Calculated properties

DFT (PBEsol) gives Ga2Ag2SSe3 (P1) (P1-ordered, unlike-pair fraction 67%) an energy relative to the C2 order of 0.002 meV/atom. WC predicts that Zn2Ge2PAs3 (Amm2) (remark: doubtful: it includes the strain energy of another functional's geometry) has an energy relative to the C2 order of 58.62 meV/atom.